First-principles data

Compound; Symmetry; Case; Theory; Remark; Result
TaHfSi; I4/mmm, tetragonal; (001) surface plane, film thickness 7.2 Å; MACE-MPA-0 (machine-learned potential); -; surface energy γ 1.75 J m⁻²
Fe3PtNi3; I4mm; (100) surface, 3.8 Å film; r²SCAN; doubtful: the cell's symmetry or starting geometry may have kept it from a lower structure; vertical distance between the film's topmost and bottommost nuclei 3.557 Å
Ta₄Zr₃C₇; P1̄, triclinic; -; SG4; -; density of states within about 0.4 eV of the Fermi energy 0.273 states/eV per atom
Sc2AsSb; P4/mmm; (110) surface, 8.4 Å film; PBEsol; -; density of states within about 0.2 eV of the Fermi energy 0.158 states/eV per atom
Bi₂Sr₄S; I4/mmm, tetragonal; -; HSE06; -; E_f -1.35 eV per atom
PdEuP; P6₃/mmc, hexagonal; (112̄0) surface plane, film thickness 6.2 Å; HSE12; doubtful; density of states within about 0.2 eV of the Fermi energy 0.300 states/eV per atom
Mn₃Ta₂Ge; R3̄m, rhombohedral; Hf_Ta, 1 out of 8; r²SCAN; -; "a 4.948 Å; unit-cell edge length c 12.00 Å; average nearest-neighbor distance at the 16-coordinate dopant site 2.940 Å; volume change per atom 1.671 %"
MoW₃Nb₃Ta; R3m, rhombohedral; neutral Mo_Nb (next to 6 Nb and 2 W), 32 atoms per supercell, pure elements as reference; PBEsol; -; formation enthalpy -0.24 eV
ZnCaSbH; P3m1, trigonal; neutral V_Sb, 36 atoms per supercell, pure elements as reference; PBEsol; doubtful; formation enthalpy 2.30 eV
Ag₂Ca₂Te₂ICl; C2/m, monoclinic; -; SevenNet-l3i5+D3(BJ) (machine-learned potential); -; highest zone-center phonon frequency of the computed cell 209.3 1/cm
ScZr2Al3; Imma; -; PBEsol; -; density of states within about 0.4 eV of the Fermi energy 0.764 states/eV per atom
BiKSe₂; R3m, rhombohedral; (112̄0) surface plane, film thickness 8.4 Å; HSE06; -; "⟨dNN⟩ 2.816 Å; vertical distance between the film's topmost and bottommost nuclei 6.824 Å; separation of the closest pair of atoms 2.663 Å"
zircon-type VLuO₄; I4₁/amd, tetragonal; Te_V, 1 out of 8; r²SCAN; -; ΔE_sub 7.68 eV
infinite-layer CuCaO₂; -; Ta_Ca, 1 out of 8; r²SCAN; -; density of states within about 0.4 eV of the Fermi energy 0.193 states/eV per atom
Mg3WPt12; P4/mmm; Sn substituting for Mg (site 1 of 2), 1 in 6; LDA; -; density of states within about 0.4 eV of the Fermi energy 0.640 states/eV per atom
PtIn6; P4/mmm; Co substituting for Pt, 1 in 4; LDA; -; density of states within about 0.4 eV of the Fermi energy 0.492 states/eV per atom